First-principles data

[TM] Ta₂PdSe₆ in C2/m, neutral Se vacancy defect (site 2 of 3), calculated in a cell of 27 atoms: density of states N(E) averaged over approximately EF ± 0.4 eV = 0.228 states/eV per atom
[MS-PBEl] ordered K₀.₂Na₀.₈I in I4/mmm, (100) facet, 9.3 Å thick layer: electron affinity (EA) = 1.7 eV
[r²SCAN+D3(BJ)] BiTeSe₄ in P2/m, nanosheet, 4-layer: E_vac − EF = 5.8 eV
[PBEsol] Th₅Pb₄ in P6₃/mcm, Sn at the Pb position (8-fold site), on 1 of 16 sublattice sites: density of states N(E) averaged over approximately EF ± 0.4 eV = 0.896 states/eV per atom